Simulation summary

With TASK, we obtain for an interstitial H atom close to the interface between SiO2 and 4H-SiC(1-100) (5.6 Å into the amorphous SiO2 from interface 2, bonded to 1 O at charge +1, bonded to 1 Si at charge -1) (remark: one site in one model; a metastable level in HSE06; the H stays a proton, with its electrons on the stack's own atoms; the same calculation in HSE06 missed its lab check) a Fermi level above the 4H-SiC VBM at which charge states +1 and 0 have equal formation energy of 2.14 eV and a Fermi level above the 4H-SiC VBM at which charge states 0 and -1 have equal formation energy of 1.28 eV.